DFT results

Compound, Case, Method, Remark, Result
SnO2 (P42/mnm) with Ta on 4.17% of the Sn sites (1.1×10²¹ cm⁻³), "periodic array of neutral dopants, at the undoped r2SCAN lattice, no spin-orbit coupling", LAK on r2SCAN geometries, not checked against measurements, free electrons per dopant 1
GaN, "complex of gallium-site boron and nitrogen-site fluorine, charge +2, Cs symmetry, local vibrational mode: the 4th highest of 9", DFT (r2SCAN), may lie within the host's longitudinal optical band, change in harmonic wavenumber when the defect's boron-11 atom is replaced by boron-10 22.2 cm⁻¹
substitutional N on the O site in amorphous In-Zn-O (In:Zn = 2:1), site mean, DFT (r2SCAN), "a learned potential made the glass; not checked against measurements, and a related check on crystals missed", "energy change on filling the oxygen vacancy from ½N2 (charge +2 before and -1 after, Fermi level at the conduction band edge, negative if favourable) 2.49 eV"
gaseous Hf(NMe2)2(NEtMe), name: bis(dimethylamido)(ethylmethylamido)hafnium, binary-encounter-Bethe (BEB) theory on Hartree-Fock orbitals with an ωB97M-V threshold, not checked against measurements; Hartree-Fock's electronic state may differ from DFT's, total EI cross section (50 eV) 28.9 Å²; total EI cross section (70 eV) 30.6 Å²; total EI cross section (100 eV) 29.7 Å²; total EI cross section (200 eV) 23.6 Å²; total EI cross section (500 eV) 13.8 Å²; total EI cross section (1000 eV) 8.37 Å²
amorphous In-Ga-Zn oxide (In:Ga:Zn = 3:1:1), "In atom (neighbours O at 2.10, 2.14, 2.16, 2.31, 2.37 and 2.38 Å; nearest metal In at 3.34 Å; 4.77 Å from the defect) at an O vacancy (charge +1; the missing O was bonded to 3 In and 1 Ga; nearest metals Ga at 1.7 Å, In at 2.2 Å, In at 2.5 Å, In at 2.9 Å and In at 3.4 Å)", DFT (r2SCAN), not checked against measurements; a learned potential made the glass; this method's Ga and In couplings were 30 to 70% too small in two measured radicals; the isotropic part lacks core polarization; this form is never the stable one in HSE06, isotropic hyperfine parameter a for In-115 61.5 MHz; ¹¹⁵In A-tensor principal value (smallest by absolute value) 59.6 MHz; ¹¹⁵In hyperfine interaction along the principal axis of second-strongest coupling 60.0 MHz; principal hyperfine parameter Aii of ¹¹⁵In (largest in magnitude) 64.9 MHz
O_Sn defect in a free-standing SnO monolayer, -, rev-vdW-DF2, the same atoms are lower as another defect; such values missed their lab check, (-/2-) charge transition level above the VBM 1.67 eV; (-/2-) charge transition level below the CBM 1.38 eV; defect level ε(-1/-2) with respect to the vacuum level -3.92 eV
ZnTe, nitrogen interstitial defect, DD-RSH-CAM, -, minimum N–Te interatomic distance in charge state +1 1.94 Å; minimum N–Zn interatomic distance in charge state 0 1.94 Å; minimum N–Zn interatomic distance in charge state -1 1.88 Å; minimum N–Zn interatomic distance in charge state -3 1.94 Å
gaseous RhBr, name: rhodium monobromide, CCSD(T)//ωB97X-D3(BJ), "not checked against measurements; includes a large, rough spin-orbit shift", vertical ionisation energy (VIE) 8.78 eV; IE_ad 8.72 eV
interstitial molybdenum within the layer of free-standing single-layer 2H-MoTe2, -, hybrid DFT (HSE06), not checked against measurements, formation enthalpy of the neutral defect with respect to bcc Mo 1.90 eV; formation energy at q = 0 under molybdenum-rich conditions 1.90 eV; formation energy at q = 0 under tellurium-rich conditions 2.90 eV
O_i near the a-HfO2/a-In3GaZn2O8 interface, "z = 5.9 Å into a-HfO2 (z = 0 at interface 1), bonding neighbors: q = +2, 2 Hf + 1 O, and q = -2, 3 Hf", HISS, one site in one model; the same calculation in HSE06 missed its lab check, U_eff = E(q+1) + E(q−1) − 2E(q) at q = 0 3.58 eV
gas-phase reaction Hf(OMe)4(py) → Hf(OMe)4 + pyridine, py: pyridine, a collision-limit estimate on CCSD(T)//PBE0-D3(BJ), not checked against measurements, log10 of an upper bound on the high-pressure rate constant in s⁻¹ at 200 °C 10.9; log10 of an upper bound on the high-pressure rate constant in s⁻¹ at 300 °C 12.2; log10 of an upper bound on the high-pressure rate constant in s⁻¹ at 400 °C 13.0
the gas-phase ion-pair formation e⁻ + MoSF3 → MoSF2⁺ + F⁻ + e⁻, -, PBE0-D3(BJ)//ωB97X-D3(BJ), not checked against measurements, thermochemical onset at 0 K 10.32 eV